the reaction AlO* → Al* + O* on Al/Ru-terminated RuAl(110); optB88-vdW//rev-vdW-DF2 (remark: this method puts whole depositions too far uphill); surface reaction energy ΔE, each adsorbate in its own cell -0.03 eV
elementary step CH$_3$CH(CH$_3$)NH$_2$* + * → CH$_3$CH(CH$_2$)NH$_2$* + H* on NiAl(100) with Al termination; RPBE//rev-vdW-DF2 (remark: not checked against measurements); surface reaction energy ΔE, each adsorbate in its own cell -0.58 eV
the reaction N(CH3)2* → CH3NCH2* + H* on Si-terminated NbSi2(10-12) precovered with 5.9 N per nm², 1.53 nm² cell; rev-vdW-DF2 (remark: not checked against measurements; the surface itself rearranges; the layer rearranges into a lower form than its reference; the layer has a lower arrangement that the search missed); surface reaction energy ΔE, each adsorbate in its own cell 0.07 eV
otherwise hydrogen-covered germanium (001)-(2×1) surface, reaction C(CH3)3* → H* + CH2C(CH3)2(g) (β-hydride elimination; the group's β H atom goes to the Ge atom that bore the alkyl) at the two atoms of one dimer (Ge-C(CH3)3 and Ge-H), A = 2.56 nm² per surface cell; rev-vdW-DF2//r2SCAN+rVV10 (remark: not checked against measurements); ΔE$_{rxn}$ (separated products) 1.26 eV
the reaction SiHCl3* → SiHCl2* + Cl* on Si-terminated CoSi2(111) precovered with 16.1 Si per nm², 1.12 nm² cell; RPBE//rev-vdW-DF2 (remark: not checked against measurements); surface reaction energy ΔE, each adsorbate in its own cell -0.63 eV
the reaction SiH3Cl* → SiH2Cl* + H* on Si-terminated IrSi(011) (axes b < a < c) precovered with 19.1 Ir per nm², 1.57 nm² cell; rev-vdW-DF2 (remark: not checked against measurements; it may split as it lands; an adsorbed state may be short-lived); surface reaction energy ΔE, each adsorbate in its own cell -1.88 eV
dissociation of SiBr$_3$CH$_3$* into SiBr$_2$CH$_3$* and Br* on the Si-terminated HfSi(210) surface (lattice parameters b < c < a); rev-vdW-DF2 (remark: not checked against measurements); surface reaction energy ΔE, each adsorbate in its own cell -2.07 eV
reaction Si$_2$H$_6$* + Cl* → SiH$_3$SiH$_2$* + HCl* on Si-terminated NiSi$_2$(111) precovered with 8.7 Cl per nm², in-plane cell area 1.15 nm²; r2SCAN+rVV10//rev-vdW-DF2 (remark: not checked against measurements; the surface itself rearranges; the layer rearranges into a higher form than its reference, and a lower one may exist); surface reaction energy ΔE, each adsorbate in its own cell 0.60 eV
elementary step PF$_2$* + * → PF* + F* on Pt(111); optB88-vdW//rev-vdW-DF2 (remark: not checked against measurements); surface reaction energy ΔE, each adsorbate in its own cell 0.99 eV
bond-breaking step that turns adsorbed HfH(NH$_2$)Cl$_2$ into adsorbed HfH(NH$_2$)Cl plus chlorine adatom on Hf/N-terminated HfN(100); r2SCAN+rVV10//rev-vdW-DF2 (remark: this method puts whole depositions too far uphill); surface reaction energy ΔE, each adsorbate in its own cell 0.66 eV
bond-breaking step that turns adsorbed CH$_3$CH(CH$_3$)OH into adsorbed CH$_3$CH(CH$_3$)O plus hydrogen adatom on Si/Ti-terminated Ti$_5$Si$_3$(0001); RPBE//rev-vdW-DF2 (remark: not checked against measurements; the program warned about an electronic state); surface reaction energy ΔE, each adsorbate in its own cell -2.33 eV
the reaction Al(C2H5)3* + CuI* → Al(C2H5)3I* + Cu* on Al/Cu-terminated η2-CuAl(001) (axes b < c < a); optB88-vdW//rev-vdW-DF2 (remark: this method puts whole depositions too far uphill); surface reaction energy ΔE, each adsorbate in its own cell 0.52 eV
clean InN(11$\bar{2}$0) surface, reaction GaCl3(g) → GaCl2* + Cl* (dissociative adsorption; GaCl2 goes to the In atom and Cl to the N atom) at two bonded surface atoms (bare In and bare N), A = 1.40 nm² per surface cell; r2SCAN+rVV10 (remark: not checked against measurements; other bonds change too); product energy referenced to the separated reactants -1.92 eV
the reaction O2* → 2 O* on Ru(0001) precovered with 5.9 CO per nm², 1.02 nm² cell; r2SCAN+rVV10//rev-vdW-DF2 (remark: not checked against measurements; an adsorbed state may be short-lived); surface reaction energy ΔE, each adsorbate in its own cell -3.83 eV
a-Nb$_2$O$_5$, reaction Nb-O + H2 → Nb-H + H-O of one molecule with one Nb-O bond, minimum encountered when sampling such bonds; PBE0-D3(BJ) on r2SCAN+rVV10 geometries (remark: the same calculation in r2SCAN+rVV10 missed its lab check on reaction energies; a learned potential made the glass; the search is unsure in glasses with a metal; reducing the cations instead may be far more favourable; the attacked bond doesn't fully break); energy of reaction from the separated gas molecule and glass, negative when energetically favored -0.42 eV
NiCl$_2$(ads) → NiCl(ads) + Cl(ads) on Ni-terminated δ-Ni$_2$Si(100) (axes b < a < c), H-precovered at 11.5 nm⁻², in-plane cell area 1.05 nm²; RPBE//rev-vdW-DF2 (remark: this method puts whole depositions too far uphill; the layer rearranges into a higher form than its reference, and a lower one may exist); surface reaction energy ΔE, each adsorbate in its own cell -0.41 eV